[r2SCAN] C₂Nb₂Sc (R3̄m, rhombohedral): volumetric mass density = 6.24 g/cm³, E_coh = 7.08 eV per atom, DOS at the Fermi level = 0.543 per eV per atom
[r2SCAN] Ho2Ti2O7 (Fd-3m): formation enthalpy = -3.7 eV per atom